Computed values

Formula  Case  Functional  Shortest distance from the molecule's P to the surface's H [Å]
H-passivated Ge(100)-2×1 with each dimer atom bonded to one H  PH3 adsorbed, 1.28 nm² cell  r2SCAN+rVV10  2.92